Within r2SCAN meta-GGA, TiPtSn [P63/mmc] is found to have a density of 11.40 g/cm³, a mean nearest-neighbour (NN) spacing of 2.729 Å, an a-axis lattice constant of 4.582 Å, a length of lattice vector c of 5.794 Å and a mean Sn-site bond distance (CN = 11) of 2.893 Å. Within r2SCAN+rVV10, a two-dimensional crystal of CdO6Sn5 (-1.6% biaxial strain in its plane) is found to have a calculated smallest direct gap of 1.586 eV. Ga10La2Ni [I4/mmm, #139] (+3% biaxial strain in the (100) plane) was studied in GGA-PBEsol, where its calculated band gap equals 0.0 eV. Al2Cu [P-3m1, #164] was studied in DFT-LDA, where its N(E) within ~0.2 eV of EF equals 0.300 states/eV per atom. Within SevenNet-0 (machine-learned potential), Cu8Sn3 [C2/m, #12] is found to have a lowest q = 0 optical phonon frequency ν_opt (minus sign if imaginary) of 41.18 cm⁻¹. Within MEAM (force field), A15 CoV3 (-3% uniaxial strain along [001]) is found to have a V/N of 13 Å3/atom. CoCu2 [P-3m1, #164] (+3% biaxial strain in the (0001) plane) was studied in MEAM (force field), where its V/N equals 12 Å3/atom. Within HSE06 hybrid DFT, BePb4SSe4 [I4/m, #87] is found to have a calculated smallest direct gap of 1.541 eV. BaMgCu [P4/nmm] was studied in DFT-LDA, where its calculated band gap equals 0.0 eV. Within SCAN+rVV10, Cs3FO4 [I4/mmm, #139] (at 8 GPa) is found to have a N(E) within ~0.2 eV of EF of 1.007 states/eV per atom. Ag7Al [I4/mmm, #139] was studied in vdW-DF, where its N(E) within ~0.2 eV of EF equals 0.278 states/eV per atom. GeO4Ti [P-4m2, #115] (on the lattice of HfGeO4) was studied in r2SCAN meta-GGA, where its calculated band gap equals 1.9 eV. Within PBEsol+DMFT, AlCoFeGaHf2Ni2 [Pmm2, #25] is found to have a calculated band gap of 0.0 eV. F6PdSr [R-3, #148] was studied in DFT-LDA, where its lowest q = 0 optical phonon frequency ν_opt (minus sign if imaginary) equals 107.0 cm⁻¹. CuSe3SnSr [P21/m, #11] was studied in r2SCAN meta-GGA, where its density equals 5.483 g/cm³, its mean nearest-neighbour (NN) spacing equals 2.702 Å, its a-axis lattice constant equals 8.718 Å, its lattice parameter b equals 4.096 Å, its length of lattice vector c equals 8.859 Å and its conventional unit-cell parameter β equals 104.0 deg. Ti10Mn8FeCo [I4/mmm] was studied in MACE-MPA-0 (machine-learned potential), where its elastic constant C44 equals 55.81 GPa, its Poisson's ratio νH in the Hill approximation equals 0.313, its longitudinal acoustic velocity (polycrystalline average) equals 6.399 km/s, its aggregate shear-wave velocity VS equals 3.341 km/s and its Debye temperature from elastic constants equals 471.2 K. ordered CdSe0.5Te0.5 [P-4m2, #115] (+3% uniaxial strain along [100]) was studied in r2SCAN+SOC, where its CBM effective mass equals 0.08 m_0. β-FeB [Pnma] was studied in WC (remark: doubtful: it includes the strain energy of another functional's geometry), where its ΔEf equals -0.4 eV/atom. When it is measured, the formation enthalpy is -71.1 kJ/mol (orthorhombic, 298.15 K). Within PET-MAD-S 1.6 (machine-learned potential), Hf5Ir4Pd [P4/mmm, #123] is found to have a V/N of 17 Å3/atom. CaAu4In2 [I4/mmm] was studied in r2SCAN meta-GGA, where its a-axis lattice constant equals 7.102 Å, its length of lattice vector c equals 5.765 Å, its density equals 12.08 g/cm³, its mean nearest-neighbour (NN) spacing equals 2.862 Å, its minimum first-shell distance around Au equals 2.809 Å and its largest Au–ligand distance in the first coordination shell equals 3.067 Å. SrGeP2O8 [C2/m] (-1.2% biaxial strain in the (001) plane) was studied in GGA-PBEsol, where its calculated smallest direct gap equals 4.562 eV. Within rigid-ion Morse (force field), Ca4O10Sn3 [I4/mmm, #139] is found to have a lowest q = 0 optical phonon frequency ν_opt (minus sign if imaginary) of -50.56 cm⁻¹. In2MgN4Zr [Pmm2, #25] was studied in GGA-PBEsol, where its lowest q = 0 optical phonon frequency ν_opt (minus sign if imaginary) equals 73.48 cm⁻¹. BeCd6S7 [R3, #146] was studied in GGA-PBEsol, where its directionally averaged hole effective mass (harmonic mean) equals 0.338 m_0, its modulus of rigidity (Hill average) equals 21.48 GPa, its polycrystalline Young's modulus (Hill) equals 58.12 GPa, its elastic constant C11 equals 99.73 GPa and its elastic constant C12 equals 50.73 GPa.